Simulation summary

Formula; Space group; Theory; Remark; Enthalpy of mixing ΔH_mix from the C2/m end members Ba₂Li₂HfS₅ and Ba₂Ag₂HfS₅ [meV per atom]
Ba4LiAg3Hf2S10; P1; HSE; doubtful: it includes the strain energy of another functional's geometry; -1.241